{"formula": "PtNiCo2B4", "sg": "No. 8", "xc": "HSE", "remark": "doubtful: the cell and its end members may not have kept one structure", "alloy formation enthalpy from the C2/m parent compounds CoNiB2 and CoPtB2 [meV atom⁻¹]": 11.41}